First-principles data

At the DFT (r2SCAN) level, orthorhombic WVNb (Imma, no. 74) shows an electron-phonon coupling constant λ of 0.263 and an average distance an electron travels between collisions at 300 K of 11.73 nm. At the WC level, rhombohedral MnNb3Ta2 (R-3m, no. 166) shows an average DOS within approximately ±0.2 eV of the Fermi level of 0.549 states/eV per atom. According to mBEEF, cubic GaOsMoLi (F-43m, no. 216) has an average DOS within approximately ±0.2 eV of the Fermi level of 0.100 states/eV per atom. At the DFT-PBEsol level, orthorhombic NiRu3 (Pmm2, no. 25) shows a lowest optical-branch frequency at the BZ center (negative for an imaginary mode) of 140.2 1/cm, an electron-phonon coupling constant λ of 0.432 and an average distance an electron travels between collisions at 300 K of 5.064 nm. At the PET-MAD-S 1.6 (machine-learned potential) level, orthorhombic ordered Ge0.75Si0.25 (Pmma, no. 51) (-1.5% equibiaxial strain in (010)) shows a lowest optical-branch frequency at the BZ center (negative for an imaginary mode) of 70.31 1/cm. At the DFT (r2SCAN) level, rhombohedral ZnNiAuLa (R3m, no. 160) shows a density of 9.441 g/cm3, a nearest-neighbor distance averaged over all atoms of 2.679 angstrom, a cell parameter a of 4.329 angstrom, a c lattice constant of 14.95 angstrom and a mean bond length between the Au site and its 10 nearest neighbours of 2.868 angstrom. At the PBEsol+DMFT level, monoclinic VTiHf2N2 (Pm, no. 6) shows a largest local d moment surviving at long times in the paramagnet of 0.307 Bohr magnetons, a max. instantaneous d moment of 1.890 Bohr magnetons and a quasiparticle mass renormalization of 1.226. At the DFT-PBEsol level, orthorhombic Al2InN3 (Imm2, no. 44) (+1.2% equibiaxial strain in (001)) shows a lowest optical-branch frequency at the BZ center (negative for an imaginary mode) of 167.3 1/cm, a direction-averaged lattice contribution to the thermal conductivity at 300 K of 74.98 W/m·K and an isotropic average of the lattice thermal conductivity tensor at 300 K in the absence of isotopic disorder of 75.31 W/m·K. At the hybrid DFT (HSE06) level, rhombohedral ordered Si1.5Ge1.5N4 (R-3m, no. 166) (lattice fixed to that of Zr3Si3N8) shows a nearest-neighbor distance averaged over all atoms of 1.977 angstrom and a first-shell ⟨d⟩ at the Ge site of 2.044 angstrom. At the AM05+SOC level, Bi2Te3-type diindium tritelluride (R-3m, no. 166) shows an average DOS within approximately ±0.2 eV of the Fermi level of 0.318 states/eV per atom. At the PET-OMAD-S+D3(BJ) (machine-learned potential) level, orthorhombic ordered In0.8Ga0.2Sb (Imm2, no. 44) shows a V/N of 32 Å3/atom. At the PET-MAD-S 1.6 (machine-learned potential) level, cubic GaCuPdIr (F-43m, no. 216) (-1% equibiaxial strain in (001)) shows a lowest optical-branch frequency at the BZ center (negative for an imaginary mode) of 142.3 1/cm. At the PET-MAD-S 1.6 (machine-learned potential) level, HgCd3Se2Te2 (Amm2) shows a bulk modulus B of 42 GPa. At the DFT (LDA) level, tetragonal GaAsS4 (I-4, no. 82) (remark: doubtful: it relaxed to a cell whose proportions differ from the given one's by over 8%) shows a C13 of 30.90 GPa, a C33 of 57.08 GPa, a C44 of 31.62 GPa, a Hill-averaged Poisson ratio of 0.235, a speed of sound (longitudinal, polycrystalline) of 3.866 km s⁻¹ and a S-wave velocity of the polycrystalline material of 2.275 km s⁻¹. According to DFT-PBEsol, hexagonal BeLiP (P63/mmc, no. 194) has a bulk modulus B of 58 GPa. At the PET-OMat-S (machine-learned potential) level, Be2CdHgSe4 (I-4) shows a V/N of 23 Å3/atom. At the MACE-MPA-0 (machine-learned potential) level, monoclinic Pb7Y4Ge (Cm, no. 8) shows a V/N of 28 Å3/atom. At the r2SCAN+rVV10 level, Ca2Pd2CoNiP4 (C222) shows a V/N of 15 Å3/atom. According to PET-OMAD-S (machine-learned potential), CdZnSeTe (R3m) has a ΔHf of -0.5 eV per atom. According to hybrid DFT (HSE06), tetragonal CuAuSrSi2 (I-4m2, no. 119) (+1.6% [001] uniaxial strain) has a V/N of 19 Å3/atom. According to hybrid DFT (HSE06), rhombohedral ordered Sc0.5Al0.5N (R3m, no. 160) (+2% [0001] uniaxial strain) has a theoretical minimum direct band gap of 4.460 eV. According to DFT-PBEsol, monoclinic Pb3GaIn2Zn2Sr2 (C2, no. 5) has a θD from elastic constants of 142.9 K. According to optB88-vdW, BaSr2CaSe2S2 (P2/m) has a ΔHf of -2.4 eV per atom. At the vdW-DF2 level, tetragonal Ga3AuLa (I4mm, no. 107) (lattice fixed to that of LaNiGa3) shows an average DOS within approximately ±0.2 eV of the Fermi level of 0.420 states/eV per atom. At the optB88-vdW level, orthorhombic GaY4As5 (Imm2, no. 44) (remark: doubtful) shows a harmonic average of the effective mass of holes over crystal directions of 0.924 mₑ. According to DD-PBE0, monoclinic SrBa5Se2Te4 (C2/m, no. 12) has a theoretical band gap of 2.8 eV. At the MACE-MPA-0 (machine-learned potential) level, orthorhombic TlTeS (Cmcm, no. 63) (at p = 4.5 GPa) shows a lowest optical-branch frequency at the BZ center (negative for an imaginary mode) of 31.55 1/cm. At the DFT (r2SCAN) level, monoclinic CaK2Cl4 (C2/m, no. 12) (-1% equibiaxial strain in (010)) shows a strain energy of 0.665 meV atom⁻¹ and a half-trace of the in-plane stress tensor (compression negative) of -0.384 GPa. According to DFT-PBEsol, cubic beryllium telluride (BeTe) (F-43m, no. 216) has a V/N of 22 Å3/atom. According to DFT-PBEsol, Ta2MoSi (Ama2) has a V/N of 16 Å3/atom. At the DFT-PBEsol level, rhombohedral Pb2TlKBr6 (R3, no. 146) shows a bulk modulus B of 20 GPa. According to r2SCAN+D3(BJ), trigonal Pt2ZrSSe5 (P3m1, no. 156) has a cell parameter a of 3.707 angstrom, a c lattice constant of 16.55 angstrom, a density of 7.658 g/cm3, a nearest-neighbor distance averaged over all atoms of 2.545 angstrom, a distance from sulfur to the closest atom in its first coordination shell of 2.435 angstrom and a maximum distance from S to its first-shell neighbors of 2.435 angstrom.